## CoIrP₂Sb₂ in No. 7
DFT (PBEsol) results
average electron effective mass: 0.53 m₀

## Sb₂TiZr in No. 4, (001) facet, t_film = 11.0 Å
DFT (PBEsol) results
D(E) averaged from about 0.2 eV below to about 0.2 eV above EF: 0.744 states/eV per atom

## Cu3Au-type Cu₃Pd, Ag dopant on a Pd site, 1 of 8 replaced
SG4 results
substitution energy E_sub: 0.54 eV

## Al₂O₉Sr₃Zr in No. 164, Zn dopant on an Al site, 1 of 4 replaced
DFT (PBEsol) results
substitution energy E_sub: 6.50 eV

## SiTe in No. 166, Ni dopant on a Si site, 1 of 14 replaced
optB86b-vdW results
remark: doubtful: it includes the strain energy of another functional's geometry
substitution energy E_sub: 0.06 eV

## GeNbPt in No. 62
DFT (PBEsol) results
average volume per atom: 15.7 A^3/atom

## Mg₂Sc₂Zr, (001)-oriented film, around 11 Å in thickness, indices relative to the ordered structure's axes, outermost Mg exchanged for Ag
MVS results
E_vac − EF: 3.89 eV

## Ag₅Au₆Ge in No. 12, (010) facet, t_film = 8.6 Å
HSE06 hybrid DFT results
computed band gap Eg: 0.00 eV